{"formula": "wurtzite GaN", "case": "iron at an interstitial site, charge +1, spin 3/2, about C3v symmetry, nucleus: Ga with 4 N at 1.92 to 2.01 Å and 1 Fe at 2.53 Å, 2.53 Å from the atom with the most spin, mean of 3 alike", "xc": "DD-PBE0 on HSE06 geometries", "remark": "the isotropic part lacks core polarization", "⁶⁹Ga isotropic hyperfine coupling [MHz]": -3.11, "dipolar hyperfine coupling T(⁶⁹Ga) (A∥ = A_iso + 2T) [MHz]": -0.64}
{"formula": "zinc-blende GaAs", "sg": "F-43m", "case": "vacancy of Ga, charge 0, spin 3/2, about C3v symmetry, nucleus: Ga with 4 As at 2.45 to 2.46 Å, 6.19 Å from the atom with the most spin, mean of 3 alike", "xc": "DD-PBE0 on HSE06 geometries", "remark": "rough, as it's sensitive to the k-mesh; the isotropic part lacks core polarization", "⁶⁹Ga isotropic hyperfine coupling [MHz]": 5.90, "dipolar hyperfine coupling T(⁶⁹Ga) (A∥ = A_iso + 2T) [MHz]": 1.06}
{"formula": "β-Ga2O3", "case": "carbon substituting for oxygen, charge +1, spin 1/2, on the O site with 3 Ga at a mean 1.87 Å, about Cs symmetry, nucleus: Ga with 5 O at 1.91 to 2.10 Å and 1 C at 2.27 Å, 2.27 Å from the atom with the most spin", "xc": "HSE06 hybrid DFT", "remark": "this charge is never the stable one; the isotropic part lacks core polarization", "⁶⁹Ga isotropic hyperfine coupling [MHz]": 220, "dipolar hyperfine coupling T(⁶⁹Ga) (A∥ = A_iso + 2T) [MHz]": 29.6}
{"formula": "InGaZnO4", "sg": "P2/m", "case": "Al on Zn's site next to interstitial O, Ga and Zn ordered in rows, charge 0, spin 1/2, about C1 symmetry, nucleus: Ga with 5 O at 1.82 to 2.18 Å, 1.82 Å from the atom with the most spin", "xc": "PBEsol on HSE06 geometries", "remark": "this charge is never the stable one; the isotropic part lacks core polarization", "⁶⁹Ga isotropic hyperfine coupling [MHz]": -59.8, "dipolar hyperfine coupling T(⁶⁹Ga) (A∥ = A_iso + 2T) [MHz]": 1.40}
{"formula": "zinc-blende GaP", "sg": "F-43m", "case": "vacancy of Ga next to a vacancy of P, charge +1, spin 1/2, about Cs symmetry, nucleus: Ga with 4 P at 2.34 to 2.38 Å, 2.35 Å from the atom with the most spin, mean of 2 alike", "xc": "HSE06 hybrid DFT", "remark": "the isotropic part lacks core polarization", "⁶⁹Ga isotropic hyperfine coupling [MHz]": -44.9, "dipolar hyperfine coupling T(⁶⁹Ga) (A∥ = A_iso + 2T) [MHz]": 4.66}